* VW3 (Fm-3m), (110) surface, 6.6 Å film: PBEsol electron work function 4.89 eV
* Al2RhZr6 (P-62m), neutral Zr-on-Al antisite defect (ZrAl), supercell size: 27 atoms, reference: pure elements: HSE06 (remark: doubtful: it includes the strain energy of another functional's geometry) E_form 1.37 eV
* ordered Nb2Se1.5S1.5 (Pm): HSE06 computed band gap 0.00 eV
* (100) AuCu2S4Si surface (I-42m), slab thickness = 10.7 Å: PBEsol electron work function 6.06 eV